Simulation summary

## CaH2 (Fm-3m), +1% equibiaxial strain in (001)
LAK results
energy relative to the unstrained cell: 1.230 meV/atom
mean in-plane stress, positive in tension: 1.206 GPa

## CdB2O4 (I4/m), -2.4% uniaxial strain along [001]
evGW@r2SCAN results
calculated band gap: 5.61 eV

## SiC (P3m1)
DFT-LDA results
formation energy: -0.27 eV per atom
lab value: SiC (phase not stated): formation enthalpy -65.3 kJ/mol (298 K)

## Ir4AgCu (Amm2)
MACE-MPA-0 (machine-learned potential) results
volume: 14.6 Å³ per atom

## AuCd2GaS4 (I-42m)
PET-MAD-S 1.6+D3(BJ) (machine-learned potential) results
remark: without LO-TO splitting
highest zone-center phonon frequency: 343 cm⁻¹

## Ta3Zn (Pm-3n)
HSE06 hybrid DFT results
volume: 17.0 Å³ per atom

## Mo2Ag3Co3 (Amm2), +1.5% [010] uniaxial strain
DFT (PBEsol) results
lattice constant a: 4.303 Å
lattice constant b: 5.425 Å
lattice constant c: 9.632 Å
density: 10.23 g/cm³
mean distance to the nearest neighbour: 2.481 Å
shortest distance from Mo to its first shell of neighbours: 2.304 Å

## Fe4Co2PtNi3 (Amm2), P = 9 GPa
r2SCAN meta-GGA results
density of states within about 0.2 eV of the Fermi level: 0.651 states/eV per atom
spin polarisation near the Fermi level: -61.46 %
largest spin moment on one atom: 3.010 μB